Simulation summary

- Ca3Ag3As2Sb [P-62m, hexagonal], (10-10) face, thickness t = 12.5 Å: GGA-PBEsol surface energy σ 0.99 J m-2
- SnSi3C2Ge2 [P3m1, trigonal], (11-20) face, thickness t = 7.2 Å: GGA-PBEsol surface energy σ 0.84 J m-2
- Zr4Co7Ge6 [Im-3m, cubic]: GGA-PBEsol electronic DOS in a window of about ±0.4 eV centered on the Fermi energy 0.561 states/eV per atom
- Ta2WMo5 [Fmmm, orthorhombic]: PET-OMat-S (machine-learned potential) volume per atom 16.4 Å^3/atom